* Ru at the Σ5 (210)[001] symmetric tilt grain boundary in fcc Rh, substituting for Rh, 6.19 solute atoms per nm²: r2SCAN shortest Ru-Rh distance 2.34 Å, Bader charge of the Ru solute 0.24 e, expansion normal to the boundary, relative to the clean one -0.04 Å
* reaction Hacac* → acac* + H* on Ru/Si-terminated CsCl-type RuSi(110), Hacac: acetylacetone (enol), acac: acetylacetonate: RPBE//rev-vdW-DF2 energy of the transition state relative to the gas-phase reactant 1.21 eV
* gas-phase ion-pair formation e⁻ + SeH(NMe2) → Se(NMe2)⁺ + H⁻ + e⁻: B2GP-PLYP-D3(BJ)//ωB97X-D3(BJ) (remark: not checked against measurements) thermochemical threshold energy at 0 K 9.75 eV
* low-density a-InGaZnO$_4$ model with ρ = 5.53 g·cm⁻³, O atom (of a hydroxyl; neighbours Zn at 2.09 Å (which has 4 O), Ga at 2.11 Å (5 O), In at 2.15 Å (5 O); H at 0.993 Å; 0.99 Å from the defect) at interstitial H (charge +1; as a hydroxyl; nearest metals Zn at 2.5 Å, In at 2.6 Å, Zn at 2.6 Å, Ga at 2.7 Å and Zn at 2.9 Å), 1 eV broadening, energy scale calibrated to ZnO's measured peak: r2SCAN with half a core hole (remark: such values missed their lab check; a learned potential made the glass; the structure isn't a minimum in HSE06; includes a lasting rearrangement of the glass) onset of the O K-edge absorption (where the cross-section reaches 0.25 Mb) 533.42 eV, centroid of the O K-edge absorption (over 528 to 548 eV) 540.15 eV, peak energy of the O K-edge absorption (1st of 3 peaks) 534.9 eV, peak energy of the O K-edge absorption (2nd of 3 peaks) 539.1 eV, peak energy of the O K-edge absorption (3rd of 3 peaks) 541.5 eV
* amorphous In-Ga-Zn oxide (In:Ga:Zn = 4:2:3), O atom (bonded to 2 In, 1 Ga and 1 Zn; 2.88 Å from the defect) at an O vacancy holding one H (charge +1; as H on metal; the missing O was bonded to 1 In, 1 Ga and 1 Zn; nearest metals Ga at 1.8 Å, In at 2.1 Å, Zn at 2.4 Å, In at 3.2 Å and Zn at 3.3 Å): HSE06 on r2SCAN geometries (remark: such values missed their lab check; a learned potential made the glass) quadrupole coupling C_Q of ¹⁷O 2.64 MHz
* an O vacancy in amorphous In-Ga-Zn oxide (In:Ga:Zn = 4:1:1), 174-atom sample no. 4, Fermi level at the conduction band minimum, against ½O2: HSE06 (remark: a learned potential made the glass; not checked against measurements; corrected for the glass's own relaxation) formation energy at the most stable site (charge +2) 0.97 eV
* wurtzite GaN (space group P6$_3$mc), nitrogen–gallium divacancy (V$_\text{N}$–V$_\text{Ga}$), net spin 1 μB at charge -1 and 0 μB at charge -2: r2SCAN (remark: such barriers missed their lab check, and real ones can be far lower) classical capture barrier from the configuration-coordinate curves (electron capture at charge -1) 0.11 eV, Marcus capture barrier (electron capture at charge -1) 0.22 eV, Marcus capture barrier (hole capture at charge -2) 0.50 eV
* rearranged form of bare monoclinic HfO2(001), after replacing 11.4 O per nm² by 2 F each, reaction O(surface) + F2(g) → 2 F(surface) + 1/2 O2(g), 1.05 nm² cell: rev-vdW-DF2//r2SCAN+rVV10 (remark: not checked against measurements; a rebuilt layer, which a real surface needn't reach) mean reaction energy (from zero up to this coverage) -4.71 eV